Simulation summary

Ga incorporated on the In sublattice next to N incorporated on the O sublattice in bixbyite In2O3 [Ia-3, no. 206] (charge-state-specific ground-state geometry) was studied in DD-r²SCAN (remark: not checked against measurements), where its minimum eigenvalue of the elastic dipole tensor P(q = -1), electron chemical potential at the VBM (positive for a defect that expands the host) equals -6.7 eV, its intermediate principal value of the force dipole tensor (elastic dipole, positive for dilation of the crystal) in the -1 charge state, E_F at the valence band top equals -5.9 eV and its maximum eigenvalue of the elastic dipole tensor P_ij for q = -1 and E_F = E_VBM (positive = expansive) equals -4.4 eV.

Within r2SCAN meta-GGA, La on Al's site next to La on Al's site in alpha-Al2O3 [R-3c] (in its lowest form at each charge) (remark: the supercell may bias an open shell's anisotropy; not checked against measurements) is found to have a minimum eigenvalue of the elastic dipole tensor P(q = +1), electron chemical potential at the VBM (positive for a defect that expands the host) of 41.8 eV, an intermediate principal value of the force dipole tensor (elastic dipole, positive for dilation of the crystal) in the +1 charge state, E_F at the valence band top of 61.6 eV and a maximum eigenvalue of the elastic dipole tensor P_ij for q = +1 and E_F = E_VBM (positive = expansive) of 66.8 eV.

Within r2SCAN meta-GGA, Hf incorporated on the La sublattice next to Zr incorporated on the La sublattice in A-La2O3 (charge-state-specific ground-state geometry) (remark: not checked against measurements) is found to have a minimum eigenvalue of the elastic dipole tensor P(q = +2), electron chemical potential at the VBM (positive for a defect that expands the host) of -19.8 eV, an intermediate principal value of the force dipole tensor (elastic dipole, positive for dilation of the crystal) in the +2 charge state, E_F at the valence band top of -13.4 eV and a maximum eigenvalue of the elastic dipole tensor P_ij for q = +2 and E_F = E_VBM (positive = expansive) of -0.7 eV.

Within HSE06 hybrid DFT, Cl incorporated on the O sublattice next to La incorporated on the Zr sublattice in monoclinic ZrO2 (charge-state-specific ground-state geometry) (remark: not checked against measurements) is found to have a minimum eigenvalue of the elastic dipole tensor P(q = +2), electron chemical potential at the VBM (positive for a defect that expands the host) of 18.7 eV, an intermediate principal value of the force dipole tensor (elastic dipole, positive for dilation of the crystal) in the +2 charge state, E_F at the valence band top of 29.3 eV and a maximum eigenvalue of the elastic dipole tensor P_ij for q = +2 and E_F = E_VBM (positive = expansive) of 32.6 eV.

Within HSE06 hybrid DFT, Sc incorporated on the Hf sublattice next to Si incorporated on the Hf sublattice in HfO2 [Pca2_1, no. 29] (charge-state-specific ground-state geometry) (remark: not checked against measurements) is found to have a minimum eigenvalue of the elastic dipole tensor P(q = -1), electron chemical potential at the VBM (positive for a defect that expands the host) of -15.7 eV, an intermediate principal value of the force dipole tensor (elastic dipole, positive for dilation of the crystal) in the -1 charge state, E_F at the valence band top of 1.7 eV and a maximum eigenvalue of the elastic dipole tensor P_ij for q = -1 and E_F = E_VBM (positive = expansive) of 7.6 eV.

Sb incorporated on the Sn sublattice next to a Sn-site vacancy in rutile SnO2 (charge-state-specific ground-state geometry) was studied in HSE06 hybrid DFT (remark: the supercell may bias an open shell's anisotropy; not checked against measurements), where its minimum eigenvalue of the elastic dipole tensor P(q = -2), electron chemical potential at the VBM (positive for a defect that expands the host) equals 1.9 eV, its intermediate principal value of the force dipole tensor (elastic dipole, positive for dilation of the crystal) in the -2 charge state, E_F at the valence band top equals 5.0 eV and its maximum eigenvalue of the elastic dipole tensor P_ij for q = -2 and E_F = E_VBM (positive = expansive) equals 10.4 eV.

Within DD-r²SCAN, N incorporated on the P sublattice next to a P-site vacancy in zincblende InP (charge-state-specific ground-state geometry) is found to have a minimum eigenvalue of the elastic dipole tensor P(q = +3), electron chemical potential at the VBM (positive for a defect that expands the host) of -0.6 eV, an intermediate principal value of the force dipole tensor (elastic dipole, positive for dilation of the crystal) in the +3 charge state, E_F at the valence band top of 0.1 eV and a maximum eigenvalue of the elastic dipole tensor P_ij for q = +3 and E_F = E_VBM (positive = expansive) of 4.1 eV.

Within DD-r²SCAN, Ti incorporated on the Al sublattice next to Zn incorporated on the Al sublattice in wurtzite AlN [P6_3mc, no. 186] (charge-state-specific ground-state geometry) (remark: not checked against measurements) is found to have a minimum eigenvalue of the elastic dipole tensor P(q = +1), electron chemical potential at the VBM (positive for a defect that expands the host) of 8.7 eV, an intermediate principal value of the force dipole tensor (elastic dipole, positive for dilation of the crystal) in the +1 charge state, E_F at the valence band top of 9.2 eV and a maximum eigenvalue of the elastic dipole tensor P_ij for q = +1 and E_F = E_VBM (positive = expansive) of 10.4 eV.

Within HSE06 hybrid DFT, a Mn interstitial in hafnon (HfSiO4) (at the lowest point of the migration energy curve) (remark: the supercell may bias an open shell's anisotropy; not checked against measurements) is found to have a minimum eigenvalue of the elastic dipole tensor P(q = +3), electron chemical potential at the VBM (positive for a defect that expands the host) of 12.5 eV, an intermediate principal value of the force dipole tensor (elastic dipole, positive for dilation of the crystal) in the +3 charge state, E_F at the valence band top of 14.7 eV and a maximum eigenvalue of the elastic dipole tensor P_ij for q = +3 and E_F = E_VBM (positive = expansive) of 21.9 eV.

As on B's site next to Si on B's site in cubic BAs [F-43m] (in its lowest form at each charge) was studied in DD-r²SCAN (remark: not checked against measurements), where its minimum eigenvalue of the elastic dipole tensor P(q = -1), electron chemical potential at the VBM (positive for a defect that expands the host) equals 23.7 eV, its intermediate principal value of the force dipole tensor (elastic dipole, positive for dilation of the crystal) in the -1 charge state, E_F at the valence band top equals 26.1 eV and its maximum eigenvalue of the elastic dipole tensor P_ij for q = -1 and E_F = E_VBM (positive = expansive) equals 32.7 eV.

A Pt interstitial in cubic Y2O3 (at the lowest point of the migration energy curve) was studied in HSE06 hybrid DFT (remark: not checked against measurements), where its algebraically smallest eigenvalue of P_ij, the elastic dipole tensor, in the 0 charge state (positive if the crystal expands) equals 15.5 eV, its intermediate principal elastic dipole component, charge 0 (sign convention: positive = expansive) equals 21.0 eV and its P_1 in the 0 charge state (elastic dipole principal values ordered P_1 ≥ P_2 ≥ P_3, positive for dilatation of the crystal) equals 24.0 eV.

Within r2SCAN meta-GGA, N on O's site next to a vacancy of Al in rhombohedral LaAlO3 [R-3c] (in its lowest form at each charge) (remark: rough, as the host's stress is far from linear; the supercell may bias an open shell's anisotropy; not checked against measurements) is found to have a minimum eigenvalue of the elastic dipole tensor P(q = +1), electron chemical potential at the VBM (positive for a defect that expands the host) of 2.4 eV, an intermediate principal value of the force dipole tensor (elastic dipole, positive for dilation of the crystal) in the +1 charge state, E_F at the valence band top of 4.3 eV and a maximum eigenvalue of the elastic dipole tensor P_ij for q = +1 and E_F = E_VBM (positive = expansive) of 13.7 eV.

As on Si's site next to P on Si's site in 4H-SiC [P63mc] (in its lowest form at each charge) was studied in HSE06 hybrid DFT (remark: the pair may not be bound; not checked against measurements), where its minimum eigenvalue of the elastic dipole tensor P(q = +2), electron chemical potential at the VBM (positive for a defect that expands the host) equals -6.3 eV, its intermediate principal value of the force dipole tensor (elastic dipole, positive for dilation of the crystal) in the +2 charge state, E_F at the valence band top equals 1.8 eV and its maximum eigenvalue of the elastic dipole tensor P_ij for q = +2 and E_F = E_VBM (positive = expansive) equals 2.1 eV.

An Au interstitial in anatase (TiO2) (at the lowest point of the migration energy curve) was studied in DFT (PBEsol) (remark: not checked against measurements), where its minimum eigenvalue of the elastic dipole tensor P(q = +1), electron chemical potential at the VBM (positive for a defect that expands the host) equals 9.8 eV, its intermediate principal value of the force dipole tensor (elastic dipole, positive for dilation of the crystal) in the +1 charge state, E_F at the valence band top equals 13.4 eV and its maximum eigenvalue of the elastic dipole tensor P_ij for q = +1 and E_F = E_VBM (positive = expansive) equals 13.9 eV.

A Sb-site vacancy next to a H interstitial in GaSb-I (charge-state-specific ground-state geometry) was studied in r2SCAN meta-GGA (remark: not checked against measurements), where its minimum eigenvalue of the elastic dipole tensor P(q = +2), electron chemical potential at the VBM (positive for a defect that expands the host) equals 5.1 eV, its intermediate principal value of the force dipole tensor (elastic dipole, positive for dilation of the crystal) in the +2 charge state, E_F at the valence band top equals 6.0 eV and its maximum eigenvalue of the elastic dipole tensor P_ij for q = +2 and E_F = E_VBM (positive = expansive) equals 6.0 eV.

Within r2SCAN meta-GGA, a substitutional Ni dopant next to a Ti vacancy in hexagonal close-packed Ti (at the lowest point of the migration energy curve) (remark: a rival form or path lies close; the same calculation in PBEsol missed its lab check) is found to have a lowest principal value of the force dipole tensor (positive when it dilates the crystal) of -12.7 eV, an intermediate eigenvalue of the elastic dipole tensor (positive for lattice expansion) of -10.7 eV and a highest principal component of the elastic dipole tensor, P_max (positive for expansion of the host) of -7.0 eV.

Within HSE06 hybrid DFT, Cu incorporated on the Ga sublattice next to Si incorporated on the As sublattice in zincblende GaAs [F-43m, no. 216] (charge-state-specific ground-state geometry) (remark: the pair may not be bound) is found to have a minimum eigenvalue of the elastic dipole tensor P(q = -3), electron chemical potential at the VBM (positive for a defect that expands the host) of -0.6 eV, an intermediate principal value of the force dipole tensor (elastic dipole, positive for dilation of the crystal) in the -3 charge state, E_F at the valence band top of -0.6 eV and a maximum eigenvalue of the elastic dipole tensor P_ij for q = -3 and E_F = E_VBM (positive = expansive) of -0.3 eV.

P incorporated on the Si sublattice next to a Si-site vacancy in zincblende Si0.5Ge0.5 [F-43m, no. 216] (ordered phase of the alloy, minimum-energy defect configuration at each q) was studied in HSE06 hybrid DFT (remark: the spin is unsure; not checked against measurements), where its algebraically smallest eigenvalue of P_ij, the elastic dipole tensor, in the 0 charge state (positive if the crystal expands) equals -19.1 eV, its intermediate principal elastic dipole component, charge 0 (sign convention: positive = expansive) equals -7.4 eV and its P_1 in the 0 charge state (elastic dipole principal values ordered P_1 ≥ P_2 ≥ P_3, positive for dilatation of the crystal) equals -1.3 eV.

Sn on Si's site next to Te on Si's site in diamond cubic Si [Fd-3m] (in its lowest form at each charge) was studied in r2SCAN meta-GGA, where its minimum eigenvalue of the elastic dipole tensor P(q = +1), electron chemical potential at the VBM (positive for a defect that expands the host) equals 11.2 eV, its intermediate principal value of the force dipole tensor (elastic dipole, positive for dilation of the crystal) in the +1 charge state, E_F at the valence band top equals 16.0 eV and its maximum eigenvalue of the elastic dipole tensor P_ij for q = +1 and E_F = E_VBM (positive = expansive) equals 16.0 eV.

Se incorporated on the O sublattice in wurtzite ZnO (charge-state-specific ground-state geometry) was studied in HSE06 hybrid DFT (remark: not checked against measurements), where its algebraically smallest eigenvalue of P_ij, the elastic dipole tensor, in the 0 charge state (positive if the crystal expands) equals 14.3 eV, its intermediate principal elastic dipole component, charge 0 (sign convention: positive = expansive) equals 14.3 eV and its P_1 in the 0 charge state (elastic dipole principal values ordered P_1 ≥ P_2 ≥ P_3, positive for dilatation of the crystal) equals 14.6 eV.

Ca incorporated on the Ga sublattice next to Zn incorporated on the Ga sublattice in β-Ga2O3 [C2/m, no. 12] (charge-state-specific ground-state geometry) was studied in r2SCAN meta-GGA (remark: the pair may not be bound; not checked against measurements), where its minimum eigenvalue of the elastic dipole tensor P(q = -2), electron chemical potential at the VBM (positive for a defect that expands the host) equals 16.6 eV, its intermediate principal value of the force dipole tensor (elastic dipole, positive for dilation of the crystal) in the -2 charge state, E_F at the valence band top equals 17.9 eV and its maximum eigenvalue of the elastic dipole tensor P_ij for q = -2 and E_F = E_VBM (positive = expansive) equals 20.5 eV.

Within DFT (PBEsol), a Pt interstitial in diamond (C) (at the lowest point of the migration energy curve) (remark: a rival form or path lies close; the same calculation in r2SCAN missed its lab check) is found to have an algebraically smallest eigenvalue of P_ij, the elastic dipole tensor, in the 0 charge state (positive if the crystal expands) of 50.9 eV, an intermediate principal elastic dipole component, charge 0 (sign convention: positive = expansive) of 58.8 eV and a P_1 in the 0 charge state (elastic dipole principal values ordered P_1 ≥ P_2 ≥ P_3, positive for dilatation of the crystal) of 93.4 eV.

Tc incorporated on the Ge sublattice in rutile GeO2 (charge-state-specific ground-state geometry) was studied in r2SCAN meta-GGA (remark: the supercell may bias an open shell's anisotropy; not checked against measurements), where its algebraically smallest eigenvalue of P_ij, the elastic dipole tensor, in the 0 charge state (positive if the crystal expands) equals 6.5 eV, its intermediate principal elastic dipole component, charge 0 (sign convention: positive = expansive) equals 9.5 eV and its P_1 in the 0 charge state (elastic dipole principal values ordered P_1 ≥ P_2 ≥ P_3, positive for dilatation of the crystal) equals 13.8 eV.

Within r2SCAN meta-GGA, Zr on Si's site next to interstitial Li in α-quartz SiO2 [P3221] (in its lowest form at each charge) (remark: the supercell may bias an open shell's anisotropy; not checked against measurements) is found to have an algebraically smallest eigenvalue of P_ij, the elastic dipole tensor, in the 0 charge state (positive if the crystal expands) of 3.0 eV, an intermediate principal elastic dipole component, charge 0 (sign convention: positive = expansive) of 6.9 eV and a P_1 in the 0 charge state (elastic dipole principal values ordered P_1 ≥ P_2 ≥ P_3, positive for dilatation of the crystal) of 19.0 eV.

In incorporated on the Ca sublattice next to a Ca-site vacancy in cubic CaF2 (at the lowest point of the migration energy curve) was studied in HSE06 hybrid DFT (remark: not checked against measurements), where its minimum eigenvalue of the elastic dipole tensor P(q = -1), electron chemical potential at the VBM (positive for a defect that expands the host) equals 1.8 eV, its intermediate principal value of the force dipole tensor (elastic dipole, positive for dilation of the crystal) in the -1 charge state, E_F at the valence band top equals 3.6 eV and its maximum eigenvalue of the elastic dipole tensor P_ij for q = -1 and E_F = E_VBM (positive = expansive) equals 3.6 eV.

A substitutional vanadium dopant next to a W vacancy in bcc W (at the lowest point of the migration energy curve) was studied in r2SCAN meta-GGA (remark: a rival form or path lies close; the same calculation in PBEsol missed its lab check), where its lowest principal value of the force dipole tensor (positive when it dilates the crystal) equals -16.1 eV, its intermediate eigenvalue of the elastic dipole tensor (positive for lattice expansion) equals -15.9 eV and its highest principal component of the elastic dipole tensor, P_max (positive for expansion of the host) equals -15.5 eV.

Within r2SCAN meta-GGA, a substitutional Ir dopant in alpha-Ge (charge-state-specific ground-state geometry) is found to have an algebraically smallest eigenvalue of P_ij, the elastic dipole tensor, in the 0 charge state (positive if the crystal expands) of -4.0 eV, an intermediate principal elastic dipole component, charge 0 (sign convention: positive = expansive) of -3.1 eV and a P_1 in the 0 charge state (elastic dipole principal values ordered P_1 ≥ P_2 ≥ P_3, positive for dilatation of the crystal) of 3.4 eV.

Mg incorporated on the Be sublattice next to a Be-site vacancy in wurtzite BeO (at the lowest point of the migration energy curve) was studied in HSE06 hybrid DFT (remark: a rival form or path lies close; not checked against measurements), where its minimum eigenvalue of the elastic dipole tensor P(q = -2), electron chemical potential at the VBM (positive for a defect that expands the host) equals 10.0 eV, its intermediate principal value of the force dipole tensor (elastic dipole, positive for dilation of the crystal) in the -2 charge state, E_F at the valence band top equals 24.9 eV and its maximum eigenvalue of the elastic dipole tensor P_ij for q = -2 and E_F = E_VBM (positive = expansive) equals 25.0 eV.

Within HSE06 hybrid DFT, an Au interstitial in zircon (ZrSiO4) (at the lowest point of the migration energy curve) (remark: not checked against measurements) is found to have a minimum eigenvalue of the elastic dipole tensor P(q = +1), electron chemical potential at the VBM (positive for a defect that expands the host) of 12.6 eV, an intermediate principal value of the force dipole tensor (elastic dipole, positive for dilation of the crystal) in the +1 charge state, E_F at the valence band top of 20.5 eV and a maximum eigenvalue of the elastic dipole tensor P_ij for q = +1 and E_F = E_VBM (positive = expansive) of 24.6 eV.

S on P's site next to interstitial H in zinc-blende GaP [F-43m] (in its lowest form at each charge) was studied in DD-r²SCAN (remark: not checked against measurements), where its algebraically smallest eigenvalue of P_ij, the elastic dipole tensor, in the 0 charge state (positive if the crystal expands) equals 2.7 eV, its intermediate principal elastic dipole component, charge 0 (sign convention: positive = expansive) equals 2.7 eV and its P_1 in the 0 charge state (elastic dipole principal values ordered P_1 ≥ P_2 ≥ P_3, positive for dilatation of the crystal) equals 5.1 eV.

N incorporated on the O sublattice next to Ti incorporated on the Hf sublattice in ordered Hf0.5Zr0.5O2 [Pc, no. 7] (ordered phase of the alloy, minimum-energy defect configuration at each q) was studied in DD-r²SCAN (remark: not checked against measurements), where its minimum eigenvalue of the elastic dipole tensor P(q = -1), electron chemical potential at the VBM (positive for a defect that expands the host) equals -4.5 eV, its intermediate principal value of the force dipole tensor (elastic dipole, positive for dilation of the crystal) in the -1 charge state, E_F at the valence band top equals -2.2 eV and its maximum eigenvalue of the elastic dipole tensor P_ij for q = -1 and E_F = E_VBM (positive = expansive) equals 1.6 eV.

A N-on-O antisite next to a H interstitial in Si2N2O [Cmc2_1, no. 36] (charge-state-specific ground-state geometry) was studied in HSE06 hybrid DFT (remark: the supercell may bias an open shell's anisotropy; not checked against measurements), where its minimum eigenvalue of the elastic dipole tensor P(q = +1), electron chemical potential at the VBM (positive for a defect that expands the host) equals -1.4 eV, its intermediate principal value of the force dipole tensor (elastic dipole, positive for dilation of the crystal) in the +1 charge state, E_F at the valence band top equals -0.9 eV and its maximum eigenvalue of the elastic dipole tensor P_ij for q = +1 and E_F = E_VBM (positive = expansive) equals 0.3 eV.